First-principles data

BEEF-vdW predicts that neutral nitrogen in an interstitial position in ordered LaPt<sub>2</sub>Ge<sub>0.5</sub>Si<sub>1.5</sub> (space group P-4m2) (30-atom supercell, referenced to the pure elements) (remark: doubtful: it includes the strain energy of another functional's geometry) has a formation energy of 0.88 eV.